Computed values

Task: estimate the HSE03 result for tetragonal yttrium indium aluminum nitride (YIn$_{2}$AlN$_{4}$) (I4/mmm) (8 GPa).
Answer: calculated direct band gap 1.758 eV

Q: What does GLLB-SC give for trigonal Pb$_{2}$SbBr (P3m1) (biaxial ε$_{∥}$ = -0.75%, (0001) plane)?
A: The reciprocal of the direction-averaged inverse hole effective mass is 0.774 m_0.

Task: estimate the GGA-PBE result for monoclinic Co-Ni-Al compound CoNiAl$_{2}$ (P2/m) (biaxial ε$_{∥}$ = -1.5%, (010) plane).
Answer: cell volume per atom 12 Å^3/atom

Task: estimate the GGA-PBE result for FeTaO4 (P21/c).
Answer: maximum site-projected spin moment 3.834 μ_B
In the lab, FeTaO4 (P42/mnm) shows an ordered moment of 2.96 μB (for Fe, 77 K).

Q: What does PBE+U give for orthorhombic potassium gadolinium copper selenide (KGd$_{2}$CuSe$_{4}$) (Cmcm)?
A: The cell volume per atom is 27 Å^3/atom.

Q: What does GGA-PBEsol give for rhombohedral Cs$_{2}$TeCl$_{3}$I$_{3}$ (R3m)?
A: The cell volume per atom is 39 Å^3/atom.

Q: What does r2SCAN+rVV10 give for tetragonal MnO (manganese monoxide) (I$\bar{4}$m2)?
A: The net spin moment is 0.0 μB/atom.

Q: What does GGA-PBEsol give for hexagonal samarium chromium germanide (SmCrGe$_{3}$) (P6$_{3}$/mmc)?
A: The density of states within about 0.2 eV of the Fermi energy is 2.296 states/eV per atom, the spin polarization near the Fermi level is 87.78 % and the maximum site-projected spin moment is 5.364 μ_B.

Task: estimate the GGA-PBE result for orthorhombic ScBN$_{2}$ (Pna2$_{1}$).
Answer: ΔE$_{f}$ -1.1 eV/atom

Task: estimate the GGA-PBE result for MgInAlO4 (R3m) (+2% uniaxial strain along [1-100]).
Answer: unit-cell parameter a 3.360 Å, lattice constant c 25.27 Å, crystallographic density D$_{x}$ 4.704 g/cc, mean nearest-neighbour distance 1.960 Å, shortest O nearest-neighbour distance 1.866 Å and distance from O to its farthest first-shell neighbor 2.224 Å

Task: estimate the revPBE result for orthorhombic In$_{3}$PSb$_{2}$ (Imm2) (uniaxial strain ε = +1.5% along [100]).
Answer: cell volume per atom 34 Å^3/atom

Q: What does GGA-PBE give for GaSc2BN4 (P3m1)?
A: The calculated direct band gap is 2.340 eV.